First-principles data

N on O's site in amorphous InGaZnO4, at an O site originally bonded to Ga at 1.89 Å, Zn at 1.95 Å, In at 2.12 Å by DD-PBE0 (remark: a learned potential made the glass; not checked against measurements, and a related check on crystals missed; a single hole may be bound too weakly; one site in one model; includes a lasting rearrangement of the glass) -> effective correlation energy U 0.09 eV